Simulation summary

DFT-r2SCAN predicts that interstitial W in BN (space group F-43m) (neutral) has a nearest-neighbor W–N distance of 2.06 angstrom, a bond-stretching force constant k between W and its nearest N neighbor of 19.5 eV/Å², a tungsten–nitrogen separation for the 2nd to 3rd closest neighbouring nitrogen atoms of 2.06 angstrom, a bond-stretching force constant between tungsten and each of its 2nd to 3rd closest nitrogen atoms of 18.0 eV/Å², a distance from W to each of its 4th through 6th closest N neighbors of 2.08 angstrom and a bond-stretching force constant k between W and its 4th through 6th closest N atoms of 18.2 eV/Å².